Calculated properties

Q: What does DFT-r2SCAN give for Mo2IrCo5 (space group Amm2)?
A: The mean atomic volume is 12.0 Å3/atom.

Q: What does PET-OMat-S (machine-learned potential) give for TaIrCuIn (space group F-43m)?
A: The bulk modulus B is 190 GPa.

Task: estimate the GAM result for Hg2GeTe4 (space group I-4) (-3% equibiaxial strain in (100), other strain components zero).
Answer: energy difference ΔE with respect to the unstrained lattice 11.06 meV atom⁻¹ and ⟨σ∥⟩ (tension positive) -1.589 GPa

Q: What does mTASK give for TaNb10 (space group C2/m)?
A: The average DOS within approximately ±0.4 eV of the Fermi level is 1.281 states/eV per atom.

Q: What does PBEsol0 give for C4S6 (space group P21/c)?
A: The calculated smallest valence-to-conduction band gap at the same k-point is 3.017 eV.

Q: What does DFT-r2SCAN give for CsSbF4 (space group C2) (remark: doubtful)?
A: The harmonic average of the effective mass of holes over crystal directions is 4.809 m_e.

Task: estimate the DFT-PBEsol result for NbMo2CrN2 (space group P4mm).
Answer: mean atomic volume 11.6 Å3/atom

Q: What does WC give for GdPdSn2 (space group P4/nmm)?
A: The magnetic moment per atom is 1.80 μ_B/atom.